Calculated properties

* an isolated pair of neutral Ca and Ru atoms, lowest electronic state found: scalar-relativistic r²SCAN energy of the highest occupied orbital at an internuclear distance of 0.25 Å -5.59 eV, energy of the highest occupied orbital at an internuclear distance of 0.3 Å -5.26 eV, energy of the highest occupied orbital at an internuclear distance of 0.35 Å -5.23 eV, energy of the highest occupied orbital at an internuclear distance of 0.4 Å -5.79 eV, energy of the highest occupied orbital at an internuclear distance of 0.45 Å -4.48 eV, energy of the highest occupied orbital at an internuclear distance of 0.5 Å -3.59 eV
* two-atom system of uncharged Br and La in free space, in the lowest electronic state located: scalar-relativistic r²SCAN energy of the highest occupied orbital at an internuclear distance of 1.3 Å -2.21 eV, energy of the highest occupied orbital at an internuclear distance of 1.4 Å -2.69 eV, energy of the highest occupied orbital at an internuclear distance of 1.5 Å -2.85 eV, energy of the highest occupied orbital at an internuclear distance of 1.6 Å -2.92 eV, energy of the highest occupied orbital at an internuclear distance of 1.8 Å -2.58 eV, energy of the highest occupied orbital at an internuclear distance of 2 Å -2.60 eV
* two-atom system of uncharged Na and Pd in free space, in the lowest electronic state located: scalar-relativistic r²SCAN energy of the highest occupied orbital at an internuclear distance of 1.8 Å -3.92 eV, energy of the highest occupied orbital at an internuclear distance of 2 Å -3.80 eV, energy of the highest occupied orbital at an internuclear distance of 2.2 Å -3.61 eV
* an isolated pair of neutral Cr and Tc atoms, lowest electronic state found: scalar-relativistic r²SCAN energy of the highest occupied orbital at an internuclear distance of 1.2 Å -3.05 eV, energy of the highest occupied orbital at an internuclear distance of 1.3 Å -2.88 eV, energy of the highest occupied orbital at an internuclear distance of 1.4 Å -2.80 eV, energy of the highest occupied orbital at an internuclear distance of 1.5 Å -3.11 eV, energy of the highest occupied orbital at an internuclear distance of 1.6 Å -3.30 eV, energy of the highest occupied orbital at an internuclear distance of 1.8 Å -3.25 eV
* two-atom system of uncharged Cu and Nb in free space, in the lowest electronic state located: scalar-relativistic r²SCAN energy of the highest occupied orbital at an internuclear distance of 0.3 Å -4.23 eV, energy of the highest occupied orbital at an internuclear distance of 0.35 Å -3.02 eV, energy of the highest occupied orbital at an internuclear distance of 0.4 Å -2.64 eV, energy of the highest occupied orbital at an internuclear distance of 0.45 Å -3.79 eV, energy of the highest occupied orbital at an internuclear distance of 0.5 Å -4.20 eV, energy of the highest occupied orbital at an internuclear distance of 0.6 Å -4.44 eV
* two-atom system of uncharged Pd and Xe in free space, in the lowest electronic state located: scalar-relativistic r²SCAN energy of the highest occupied orbital at an internuclear distance of 1.4 Å -6.36 eV, energy of the highest occupied orbital at an internuclear distance of 1.5 Å -6.18 eV, energy of the highest occupied orbital at an internuclear distance of 1.6 Å -6.05 eV, energy of the highest occupied orbital at an internuclear distance of 1.8 Å -5.86 eV, energy of the highest occupied orbital at an internuclear distance of 2 Å -5.52 eV, energy of the highest occupied orbital at an internuclear distance of 2.2 Å -5.00 eV
* two-atom system of uncharged C and Tl in free space, in the lowest electronic state located: scalar-relativistic r²SCAN energy of the highest occupied orbital at an internuclear distance of 1.8 Å -4.98 eV, energy of the highest occupied orbital at an internuclear distance of 2 Å -5.21 eV
* two-atom system of uncharged Ge and Xe in free space, in the lowest electronic state located: scalar-relativistic r²SCAN energy of the highest occupied orbital at an internuclear distance of 0.3 Å -2.11 eV, energy of the highest occupied orbital at an internuclear distance of 0.35 Å -2.19 eV, energy of the highest occupied orbital at an internuclear distance of 0.4 Å -1.54 eV, energy of the highest occupied orbital at an internuclear distance of 0.45 Å -2.63 eV, energy of the highest occupied orbital at an internuclear distance of 0.5 Å -3.28 eV, energy of the highest occupied orbital at an internuclear distance of 0.6 Å -3.14 eV